First-principles data

We ran GGA-PBEsol on cubic perovskite strontium titanium oxide (+1% uniaxial strain along [110]) and found that its orientationally averaged effective hole mass (harmonic average) is 1.130 m0, its strain energy is 1.084 meV atom⁻¹ and its longitudinal stress in uniaxial tension (+) or compression (−) is 2.837 GPa.